With DFT (r2SCAN), we obtain for Ba3ScB9O18 [P6_3/m, No. 176] a field gradient Vzz (Sc) of -1.77 ×10²¹ V/m², a field gradient's asymmetry (Sc) of 0.00, a quadrupole coupling size (Sc) of 9.39 MHz and a highest NQR line (Sc) of 2.01 MHz.
Calculations on Ca5Cu4 [P2_1/c, No. 14] with DFT (r2SCAN) yield a nearest neighbours (Cu–Cu) of 2.39 Å and a nearest neighbours (Ca–Cu) of 2.92 Å.
With r²SCAN+rVV10, we obtain for Y6FeTe2 [P-62m] a magnetisation of 0.078 T and a spin polarisation at Fermi level of 10 %.
With hybrid DFT (HSE06), we obtain for Y3AmS6 [P2_1/m, No. 11] a calculated band gap of 1.23 eV.
Calculations on Y4PS2 [C2/m, No. 12] with DFT (r2SCAN) yield a field gradient Vzz (P) of -2.08 ×10²¹ V/m², a field gradient's asymmetry (P) of 0.69, a field gradient Vzz (S) of -1.06 ×10²¹ V/m², a field gradient's asymmetry (S) of 0.09, a quadrupole coupling size (S) of 1.78 MHz and a highest NQR line (S) of 0.891 MHz.
With DFT (r2SCAN), we obtain for ordered YMg0.8Zn0.2 [P4/mmm, No. 123] a states at the Fermi level per eV per atom of its element (Y 4d) of 1.28 and a states at the Fermi level per eV per atom of its element (Zn 3d) of 0.023.
Calculations on K2CaMgH6 [Fm-3m, No. 225] with hybrid DFT (HSE06) yield a calculated band gap of 4.36 eV.
Calculations on Y4MgS5 [I4/m, No. 87] with DFT (r2SCAN) yield a reflectance (450 nm) of 28 %, a reflectance (550 nm) of 61 %, a reflectance (633 nm) of 70 % and a reflectance (650 nm) of 72 %.
With r²SCAN+U, we obtain for Cu2AsO4 [P-1, No. 2] an electrons per atom (filled shells, Cu 3d) of 9.5, a band centre from the valence band top (filled shells, Cu 3d) of -3.10 eV, an electrons per atom (filled shells, As 4s) of 0.5, a band centre from the valence band top (filled shells, As 4s) of -10.40 eV, an electrons per atom (filled shells, As 4p) of 1.2 and a band centre from the valence band top (filled shells, As 4p) of -6.56 eV.
With DFT (r2SCAN), we obtain for IrSn3Ge [C2/m, No. 12] a states at the Fermi level per eV per atom of its element (Ir 5d) of 0.21, a states at the Fermi level per eV per atom of its element (Sn 5s) of 0.061, a states at the Fermi level per eV per atom of its element (Sn 5p) of 0.19, a states at the Fermi level per eV per atom of its element (Ge 4s) of 0.067 and a states at the Fermi level per eV per atom of its element (Ge 4p) of 0.23.
With DFT (r2SCAN), we obtain for BaCu2In [R-3m, No. 166] an elastic constant (C11) of 108 GPa, an elastic constant (C12) of 51.8 GPa, an elastic constant (C13) of 17.4 GPa, an elastic constant (C33) of 73.4 GPa, an elastic constant (C44) of 10.3 GPa and an elastic constant (C14) of -1.6 GPa.
With DFT (r2SCAN), we obtain for SrPd5Sb2 [Immm, No. 71] an interband ε2 (3 eV) of 8.2 and an interband ε2 (5 eV) of 5.5.